DFT results

formula; case; theory; remark; ΔEB(O 1s, initial state) with respect to the pristine-film O average [eV]; defect-induced initial-state shift in the O 1s binding energy of the same atom [eV]
a-InGaZnO4; "O atom (bonded to 1 In and 2 Ga; 3.20 Å from the defect) at interstitial H (charge +1; as a hydroxyl; nearest metals Zn at 2.2 Å, Ga at 2.4 Å, In at 2.7 Å, Ga at 2.8 Å and In at 2.9 Å)"; r²SCAN; "not checked against measurements; a learned potential made the glass; without the cell's charged background, about 0.2 eV higher per unit of positive charge; with the core hole its sign may differ"; -0.10; 0.19